{"compound": "TlInGeCl3I3", "space_group": "R3m", "method": "LDA", "remark": "doubtful: the cell and its end members may not have kept one structure", "mixing energy relative to Tl2GeCl3I3 and In2GeCl3I3 in the R3m structure [meV/atom]": 0.651}
{"compound": "VS", "space_group": "Pnma", "system": "(100) surface, 5.8 Å film", "method": "SevenNet-0 (machine-learned potential)", "surface energy per unit area [J/m2]": 0.96}
{"compound": "hexagonal Ge3Sn3N8", "space_group": "P-6", "method": "PBE0", "calculated largest gap near EF [eV]": 2.520, "calculated energy gap between occupied and unoccupied states [eV]": 2.520}
{"compound": "ZrHfSe4", "system": "isolated sheet", "method": "PBE", "remark": "doubtful: it includes the strain energy of another functional's geometry", "E_f [eV per atom]": -1.34}
{"compound": "monoclinic Hf3S3Te2Se", "space_group": "C2/m", "method": "PBE+D3(BJ)", "E_f [eV per atom]": -1.31}
{"compound": "rhombohedral Hf2CO", "space_group": "R-3m", "method": "LAK", "remark": "doubtful: it includes the strain energy of another functional's geometry", "E_f [eV per atom]": -1.87}
{"compound": "orthorhombic Pd2CoTi3Ge3", "space_group": "Amm2", "method": "PBEsol", "E_f [eV per atom]": -0.71}
{"compound": "orthorhombic AlMo3", "space_group": "Immm", "method": "EAM (force field)", "lowest q = 0 optical phonon frequency ν_opt (minus sign if imaginary) [cm^-1]": 137.1}
{"compound": "K", "system": "(0001) film, about 8 Å thick, with Cs for the outermost K", "method": "r2SCAN+D3(BJ)", "electron work function [eV]": 2.10}
{"compound": "Hf2Nb2CN3", "space_group": "Pm", "method": "PBEsol", "lattice parameter along the a axis [Å]": 5.473, "length of lattice vector b [Å]": 3.149, "unit-cell edge length c [Å]": 5.481}
{"compound": "Sc3AlN4", "space_group": "C2/m", "system": "(010) surface, 6.2 Å film", "method": "PBE", "EA [eV]": 2.42}
{"compound": "monoclinic ZrHf2S6", "space_group": "C2/m", "method": "PBEsol", "remark": "doubtful", "average electron effective mass [mₑ]": 0.56}
{"compound": "rhombohedral ZnIn2S4", "space_group": "R3m", "system": "sheet, 1 layer", "method": "LDA", "remark": "doubtful: it includes the strain energy of another functional's geometry", "E_f [eV per atom]": -0.61}
{"compound": "orthorhombic SnSiO4", "space_group": "Cmmm", "system": "neutral V_Sn, 24-atom cell", "method": "HSE06+D3(BJ)", "calculated largest gap near EF [eV]": 3.248, "calculated energy gap between occupied and unoccupied states [eV]": 0.151, "M_tot per cell [μB]": 1.999, "largest local magnetic moment (spin contribution) [μB]": 0.409}
{"compound": "monoclinic Sc4YN5", "space_group": "C2/m", "method": "PET-OMat-S+D3(BJ) (machine-learned potential)", "volume [Å³ per atom]": 11.9}
{"compound": "GeSiN2O", "space_group": "P21", "system": "(100) surface, 9.7 Å film", "method": "HSE06@PBE", "calculated energy band gap [eV]": 4.24}